DFT results

Task: estimate the a calculation of effective masses (r2SCAN on HSE06's structure, without spin-orbit coupling) result for zircon-type YAsO4 [I41/amd].
Answer: average effective mass of holes 3.27 mₑ, DOS effective mass of electrons m_de 0.49 mₑ, m*_e along the lightest axis 0.47 mₑ, largest principal value of the conduction-band effective mass tensor 0.51 mₑ, splitting between the lowest and next conduction bands at the conduction band minimum 2.00 eV and m*_DOS,h 5.19 mₑ